crystal	symmetry	method	V/N [A^3/atom]
NbNi2Ir	Pmmn	r2SCAN meta-GGA	13
BaCaTi2N4	P4mm	r2SCAN meta-GGA	15
Th3B2C3	P2/m	r2SCAN meta-GGA	16
PtAl5	I4/mcm	r2SCAN meta-GGA	17